Calculated properties

PBE predicts that I_Se in a sheet of GeSSe (on 1 of 12 sublattice sites) has a computed gap between the highest occupied and lowest unoccupied levels of 0.000 eV.
PBE gives As_P (next to 4 In) in Al₃In₃P₂Sb₄ [P3m1, trigonal] (on 1 of 6 sublattice sites) a computed gap between the highest occupied and lowest unoccupied levels of 0.000 eV.